intermetallic Ca3InSn3 (Imm2) | r2SCAN+rVV10 | density 4.68 g cm⁻³ | energy relative to competing phases 82 meV/atom | cohesion energy 3.42 eV/atom | density of states at the Fermi level 0.38 per eV per atom
ScWB4 (Immm) | DFT-r2SCAN | net magnetic moment μ 0.00 μB per atom
rock-salt ScN (Fm-3m), nonmagnetic calculation | r2SCAN+rVV10 | ΔHf -2.26 eV/atom; vs experiment: ScN (Fm-3m): formation enthalpy = -284.5 kJ/mol (single crystal, 298 K)
ZnBeSi2N4 (Pc) | r2SCAN+rVV10 | density 4.19 g cm⁻³ | energy relative to competing phases 30 meV/atom | cohesion energy 5.51 eV/atom
rhombohedral C60 polymer (C) (R-3m), Zn substitutional (Zn_C) | r2SCAN+rVV10, against HSE06's band edges | donor level below the CBM 1.16 eV | deepest defect level measured from the nearest band edge 0.16 eV
strontium hafnium tin oxide (Sr23Hf4SnO32) (Cmmm), gap: HSE06 | the Bethe-Salpeter equation (on r2SCAN's bands) | Bethe-Salpeter binding energy Eb of the first singlet exciton 0.763 eV | first bright exciton's total oscillator strength 0.11 per nm³ | oscillator strength of the first bright exciton along its strongest polarization direction 0.3 per nm³ | E(S1) − E(T1) 979.9 meV
Ti4V3 (P21/m) | DFT-r2SCAN | bulk modulus B 112 GPa
magnesium tin arsenide (MgSn2As2) (R-3m) | r2SCAN+rVV10 | ΔHf -0.28 eV/atom
CoGa2O4 (P4122) | DFT-r2SCAN | density 6.10 g cm⁻³ | energy relative to competing phases 12 meV/atom | cohesion energy 4.94 eV/atom
Ni3SiB (C2/m) | DFT-r2SCAN | net magnetic moment μ 0.00 μB per atom
zinc oxide (ZnO2) (Pa-3) | r2SCANh | ΔHf -0.90 eV/atom; vs experiment: formation enthalpy = -300 kJ/mol, or -1.04 eV/atom
yttrium silicide (Y4Si3) (I-43d), (310) surface | DFT-r2SCAN | surface formation energy 1.37 J/m^2